Calculations on tetragonal Ir2CoAl2 (I4/mmm) with HSE06 hybrid DFT yield a calculated bandgap energy of 0.00 eV.
Calculations on triclinic AgPAsN (P1) with HSE06 hybrid DFT (remark: doubtful: the cells may differ in a second way, such as a distortion that only some of them made, so their differences needn't come from the stated change) yield a calculated bandgap energy of 0.48 eV.
With HSE06+D3(BJ), we obtain for trigonal TaWNb2S8 (P3m1) a calculated bandgap energy of 0.00 eV.
Calculations on hexagonal Co6BGa2 (P-62m) (spin-unpolarized) with PBEsol+SOC yield a calculated bandgap energy of 0.00 eV.
Calculations on TaWSi2C4 (P3m1) with WC yield a calculated bandgap energy of 0.00 eV.
Calculations on Na2MgBr2Cl2 (I4/mmm) with DD-RSH-CAM yield a calculated bandgap energy of 6.95 eV.
With HSE06+D3, we obtain for tetragonal AgH4WNTe4 (I-4) a calculated bandgap energy of 1.09 eV.
With r2SCAN meta-GGA, we obtain for Sr2SbTaO6 (Fm-3m) (at 6 GPa) a calculated bandgap energy of 1.31 eV.
Calculations on monoclinic FeRuGa (Cm) with HSE06 hybrid DFT (remark: not the ground state) yield a calculated bandgap energy of 0.00 eV.
Calculations on C10H6O6 (C2/c) with DD-PBE0 yield a calculated bandgap energy of 4.59 eV.
With PBEsol+DMFT, we obtain for TiWS2Se2 (P-3m1) (-0.5% biaxial strain in the (0001) plane) a calculated bandgap energy of 0.00 eV.
With HSE12s, we obtain for orthorhombic La4PTe3 (Cmmm) a calculated bandgap energy of 0.00 eV.